Computed values

## Zr2H3S2 in R-3m
r2SCAN results
volume: 14 Å³ per atom

## As1 Hg1 Pd1 in I4/mmm
PBEsol results
volume: 19 Å³ per atom

## ordered PtSe0.25S0.75 in P2
r2SCAN results
bulk modulus: 151 GPa

## Bi1 O6 Sr1 Ti2 in Fm-3m
r2SCAN results
width of the clear window above the lowest plasmon: 0.01 eV
width of the hyperbolic range of photon energy: 0.00 eV
chroma C*: 20
lightness L*: 33
redness a*: 9
yellowness b*: -18

## Ti5Ge2N8 in Cmmm
r2SCAN results
ratio of the second-greatest to the greatest of the three principal plasma energies: 0.82
share of sunlight that a flat surface absorbs: 56 %
transmittance of daylight through a film 10 nm thick: 50 %
plasmonic quality −ε1/ε2 at 800 nm: 0.00
reflectance at 800 nm: 52 %
contrast of the reflectance between polarisations at 800 nm: 22 points

## B4 Na2 O7 in I4_1cd
r2SCAN results
electronic permittivity by r2SCAN: 2.41

## orthorhombic Bi4Ti3O12 in Aea2
r2SCAN with the gap of HSE06, with independent particles results
highest principal refractive index at 633 nm: 2.50

## K2 Se5 in C2/m
r2SCAN results
formation energy: -0.7 eV per atom

## Hf2 Si1 V3 in P6_3/mmc
r2SCAN results
root-mean-square Fermi velocity: 1.65 10⁵ m/s
plasma frequency along a: 1.57 eV
plasma frequency along b: 1.57 eV
plasma frequency along c: 1.69 eV

## Ac2Cu2O5 in Pbam
r2SCAN+U results
formation energy: -2.4 eV per atom

## Ba2 C6 F5 Sr1 in P6_3/mmc
r2SCAN results
formation energy: -2.3 eV per atom

## OsSi2 in Cmce
a learned potential, quasi-harmonic to first order, on a structure that the potential relaxed and DFT didn't results
mean linear thermal expansion at 300 K by a learned potential: 5.7 10⁻⁶/K
mean linear thermal expansion from 300 to 1000 K by a learned potential: 6.4 10⁻⁶/K
mean Grüneisen parameter at 300 K by a learned potential: 1.49
thermal pressure coefficient at 300 K by a learned potential: 3.66 MPa/K
thermal expansion along a at 300 K by a learned potential: 6.0 10⁻⁶/K
thermal expansion along b at 300 K by a learned potential: 5.4 10⁻⁶/K

## As1 Ga1 in P4_2/mnm
r2SCAN+rVV10 results
density: 5.06 g/cm³
energy above competing phases: 94 meV/atom
cohesive energy: 3.39 eV/atom
lab value: As1 Ga1 (F-43m): density 5.32 g/cm³ (semi-insulating); As1 Ga1 (zincblende, F-43m): cohesive energy 155 kcal/mol

## Al2 O7 Si2 in C2/c
r2SCAN results
volume: 11 Å³ per atom

## Al4 Ge3 Os8 Si6 in C2/c
HSE06 results
calculated band gap: 1.3 eV

## Ir6 Li3 Mo2 Sc1 in Immm
r2SCAN+rVV10 results
volume: 14 Å³ per atom

## Co2 Sn1 Te1 Zr2(011) surface in Pmc2_1
r2SCAN+rVV10 results
surface energy: 1.4 J/m²

## Ge3SiS8 in P-4
optB86b-vdW results
magnetic moment: 0.0 μB per atom

## Ni1 O3 Sn1 in R3c
r2SCAN+U results
largest atomic moment: 1.68 μB
magnetisation: 0.00 T
lead of parallel spins over the best other order: -17 meV per magnetic atom

## Al1 F6 Li1 Mg1 in P312
r2SCAN results
formation energy: -3.7 eV per atom

## Zn3TiGe2N6 in Pna21
HSE06 results
volume: 12 Å³ per atom

## Ta2Ir2InSb in P-4m2
HSE06 results
calculated least direct gap: 1.13 eV

## Ni1 Rh2 Y3(0001) surface in P-3m1, nonmagnetic calculation
r2SCAN results
surface energy: 1.3 J/m²

## wurtz-stannite Cu2CdSiSe4
r2SCAN results
formation energy: -0.5 eV per atom